Simulation summary

diffusion of the pair of substitutional Pd and a vacancy on Al sites along the Σ5 (210)[001] symmetric tilt grain boundary in L12 Al3Sc by PBEsol (remark: not checked against measurements) => point-defect segregation energy from bulk Al3Sc (negative if exothermic) -1.70 eV